| compound | space group | case | functional | remark | result |
|---|---|---|---|---|---|
| CuPO4 | C2/c | - | Boltzmann equation in r2SCAN+U | - | proportion of κ_lat due to intermode phonon tunnelling at room temperature (Boltzmann transport, r²SCAN+U) 1.90 %; κ_lat anisotropy ratio (max/min) at room temperature from BTE calculations using r2SCAN with a Hubbard U correction 2.49; r2SCAN+U BTE phonon thermal conductivity κph in the direction of poorest heat conduction at room temperature 8.46 W/(m·K); mean relative phonon linewidth at room temperature (r2SCAN+U) 1.2 %; κl,avg at room temperature from r²SCAN+U 14.22 W/(m·K) |
| Fe7Si4O16 | P2_1/c | - | r2SCAN+U | - | mean atomic volume 11.0 A^3/atom |
| BeCu2GeS4 | I-42m | (112) facet | r2SCAN meta-GGA | may be polar | specific surface energy 0.55 J/m^2 |
| Bi2Mg2La | P-3m1 | (10-11) facet | r2SCAN meta-GGA | - | specific surface energy 0.42 J/m^2 |
| CdCu2SiSeS3 | Cm | (001) facet | r2SCAN meta-GGA | - | specific surface energy 0.36 J/m^2 |
| Zn2HgMgS4 | I-4 | - | r2SCANh | - | static εr 9.6 |
| LiSc5Cd6 | Immm | - | r2SCAN meta-GGA | - | modulus of rigidity 32 GPa; Young's modulus of elasticity 83 GPa |
| Ti2HfC | C2/m | - | r2SCAN meta-GGA | - | signed spin polarisation of the current (majority +, minority −) 0.00 %; ħω_p (minimum over directions) 1.96 eV; largest principal plasma frequency 2.38 eV; resistivity × mean free path (ρλ) 23.4 10⁻¹⁶ Ω m²; best-axis resistivity scaling figure of merit ρ0 × λ 18.8 10⁻¹⁶ Ω m²; (ρλ)_max (worst axis) 28.7 10⁻¹⁶ Ω m² |
| Li2SrZn2Si2 | R-3m | - | r2SCAN meta-GGA | - | reflectivity difference ΔR between polarisations at λ = 633 nm 4 points; color coordinate difference a* − b* 2.7 |
| ordered CdTe0.8S0.2 | P3m1 | - | HSE06 with spin-orbit coupling where it matters, averaged at 300 K, over all directions | - | average hole effective mass (HSE06) 0.35 m0 |
| La2GeS | I4_1/amd | (101) facet | r2SCAN meta-GGA | - | vacuum work function 2.83 eV |
| Ho3Ni6In2 | Im-3m | - | r2SCAN meta-GGA | - | formation enthalpy -0.42 eV per atom |